Calculated properties

formula & symmetry & case & functional & remark & result & experiment \\
\hline
Ba3 Cr2 O9 Zr1 & P-3m1 & neutral O vacancy (next to 2 Cr), 30-atom cell, μ$_{i}$ = μ$_{i}$(pure element) & r²SCAN & - & defect formation energy 2.58 eV & - \\
Br6 Fe1 Zr1 & C2/m & Br-site Te (site 2 of 2), sublattice concentration 1/24 & DD-r2SCANH & - & calculated largest gap near E$_{F}$ 1.594 eV; calculated energy gap between occupied and unoccupied states 1.594 eV; total spin moment per cell 1 μ_B & - \\
Ga2 V1 Zr6 & - & (10-10)-oriented film, roughly 13 angstroms thick, using the ordered phase's crystallographic axes, outermost gallium atoms replaced by tin & LDA & - & vacuum work function 4.19 eV & - \\
Mo2 S2 Se1 Te1 & C2/m & two-dimensional (2D) nanosheet, 3-layer & r2SCAN+rVV10 & - & m$_{e}$* 0.61 m_e & - \\
Al6Ge5 & R-3c & Sn substituting for Ge (6-fold site), 1 in 20 & PBEsol+D3(BJ) & doubtful: it includes the strain energy of another functional's geometry & energy of substitution 0.41 eV & - \\
Cd1 N2 Si1(010) surface & Pna2$_{1}$ & 16.7 Å slab & HISS & - & electron affinity (EA) 3.24 eV & - \\
NiAgZn4 & C2/m & (100) surface, 12.9 Å film & r²SCAN & - & γ$_{surf}$ 1.01 J m⁻² & - \\
rock-salt NaCl & Fm-3m & neutral Cl self-interstitial, supercell of 32 atoms & HSE06@PBE & - & calculated largest gap near E$_{F}$ 3.293 eV; calculated energy gap between occupied and unoccupied states 2.108 eV; total spin moment per cell 1 μ_B; largest local spin magnetic moment μ$_{spin}$ 0.217 μ_B & undoped NaCl (cubic, Fm-3m): band gap = 8.8 eV \\